Computed values

Q: What does PBEsol give for Fe5Ag2Pt2Ni in Pmm2 (remark: doubtful: the cell and its end members may not have kept one structure)?
A: The energy of mixing from Fe5Pt4Ni and Fe5Ag4Ni in the Pmmm structure is -15.28 meV/atom.

Q: What does GAM give for orthorhombic Fe5Ag3PtNi in Pmm2 (remark: doubtful: it includes the strain energy of another functional's geometry)?
A: The energy of mixing from Fe5Pt4Ni and Fe5Ag4Ni in the Pmmm structure is -1.756 meV/atom.